## Zn2InAlO5 in P63/mmc, -1% biaxial strain in the (0001) plane
DFT (r2SCAN) results
lowest optical phonon at the zone centre (negative if imaginary): 30.47 cm⁻¹
mean electronic relative permittivity: 3.784
long-wavelength refractive index (mean over directions): 1.945
birefringence (extraordinary less ordinary index): -0.019

## PbZnTe2 in R-3m
DFT (LDA) results
lowest optical phonon at the zone centre (negative if imaginary): 54.55 cm⁻¹

## CSi₃ in No. 115, at 3 GPa
PET-OMAD-S (machine-learned potential) results
lowest optical phonon at the zone centre (negative if imaginary): 214.8 cm⁻¹

## Al₇CoCu₄Ir₄ in No. 35
MACE-MPA-0 (machine-learned potential) results
lowest optical phonon at the zone centre (negative if imaginary): 46.45 cm⁻¹

## SnSiO4 in Cc
DFT-PBE results
lowest optical phonon at the zone centre (negative if imaginary): 79.10 cm⁻¹
mean electronic relative permittivity: 2.384
long-wavelength refractive index (mean over directions): 1.544

## In4TeSe2S in Fmm2
PET-OMAD-S (machine-learned potential) results
lowest optical phonon at the zone centre (negative if imaginary): -37.34 cm⁻¹

## GeNi₂PtSi₂ in No. 25
PET-OMat-S (machine-learned potential) results
lowest optical phonon at the zone centre (negative if imaginary): 49.63 cm⁻¹

## NiV₂ in No. 225
PET-OMat-S (machine-learned potential) results
lowest optical phonon at the zone centre (negative if imaginary): 216.6 cm⁻¹

## marcasite-type P₂Ru
MACE-MPA-0+D3(BJ) (machine-learned potential) results
lowest optical phonon at the zone centre (negative if imaginary): 152.4 cm⁻¹

## S₂Sb₂SnTe₂, two-dimensional crystal, in-plane strain: -1%, biaxial
DFT-PBEsol results
lowest optical phonon at the zone centre (negative if imaginary): 30.39 cm⁻¹

## 3R-MoS₂ in No. 160, +1.5% biaxial strain parallel to (0001), zero out-of-plane strain
DFT (LDA) results
lowest optical phonon at the zone centre (negative if imaginary): 287.1 cm⁻¹

## BrI₂Tl₃ in No. 187
DFT-PBE results
lowest optical phonon at the zone centre (negative if imaginary): 19.62 cm⁻¹
mean electronic relative permittivity: 5.084

## La₂O₇Si₂ in No. 227
r²SCAN+rVV10 results
lowest optical phonon at the zone centre (negative if imaginary): 44.33 cm⁻¹

## GeSi5N8 in I-4, at 4 GPa
DFT-PBEsol results
lowest optical phonon at the zone centre (negative if imaginary): 217.6 cm⁻¹
mean electronic relative permittivity: 4.854
long-wavelength refractive index (mean over directions): 2.203
birefringence (extraordinary less ordinary index): 0.000

## D019 GaTi₃ in No. 194, uniaxial ε_[112̄0] = +1.5%, ε⊥ = 0
PET-MAD-S 1.6+D3(BJ) (machine-learned potential) results
lowest optical phonon at the zone centre (negative if imaginary): 128.7 cm⁻¹

## ILi₃S in No. 146
PET-MAD-S 1.6 (machine-learned potential) results
lowest optical phonon at the zone centre (negative if imaginary): 58.36 cm⁻¹